Computed values

HSE06 run on monoclinic Ga2O3, Al_i (remark: this charge state isn't settled) finished: nearest-neighbour Al–O distance, charge state +3 = 1.79 angstrom
HISS run on one N atom replacing one O atom in amorphous In-Ga-Zn oxide (In:Ga:Zn atomic ratio 1:1:4), at an O site originally bonded to Ga at 1.82 Å, Zn at 1.89 Å, Zn at 1.92 Å (remark: a learned potential made the glass; not checked against measurements, and a related check on crystals missed; a single hole may be bound too weakly; one site in one model) finished: effective two-electron correlation energy (U_eff) = 2.39 eV
HSE06+rVV10 on r2SCAN+rVV10 geometries run on Zr single atom + 2 V_S (adjacent, both top layer) in free-standing 1H-MoS2 monolayer, where it lands from above, in a periodic sheet of 79 atoms finished: highest occupied level relative to vacuum on the atom side = -5.85 eV, LUMO level, with the atom-side vacuum level as zero = -4.39 eV
r2SCAN run on polar orthorhombic (Pca21) Hf0.5Zr0.5O2 with Ho on 6.25% of the cation sites and compensating vacancies on 1.56% of the O sites, stress-free, one quasi-random Hf15Zr15Ho2O63 cell finished: mean static dielectric constant at fixed strain = 23.6, static k value along the long a-axis at fixed strain = 20.4, ε_22^S (static) = 25.0, static dielectric constant along the polar c axis at fixed strain = 25.3
r2SCAN+SOC run on Al2IrLi (space group Fm-3m) (remark: not checked against measurements) finished: square of the Drude plasma energy, (ħω_p)² = 46.5 eV²
PBEsol + defect scattering theory run on Al3Os2 (space group I4/mmm), Al_Os (remark: not checked against measurements; spin-orbit coupling would change it) finished: direction-averaged residual resistivity per atomic percent in the dilute limit = 51.5 μΩ cm per at.%
PBE0-D3(BJ)//ωB97X-D3(BJ) run on AsBr2⁻ formation by electron attachment to gas-phase AsBr3 with loss of a neutral bromine atom (remark: not checked against measurements; a ground state's spin is unsure) finished: thermochemical threshold at 0 K = 0.78 eV
PBEsol on HSE06 geometries run on InGaZnO4 (space group P2/m, monoclinic), substitutional technetium on the gallium site, Ga and Zn ordered in rows, charge +2, spin 1, about Cs symmetry, nucleus: O with 1 Tc at 1.94 Å and 3 In at 2.25 to 2.31 Å, 1.94 Å from the atom with the most spin finished: ¹⁷O isotropic hyperfine coupling constant = -0.52 MHz, anisotropic ¹⁷O hyperfine coupling constant b (A∥ = a + 2b) = 4.29 MHz, ¹⁷O NQCC = -2.05 MHz, net spin within the atom's Voronoi cell = 0.117 electrons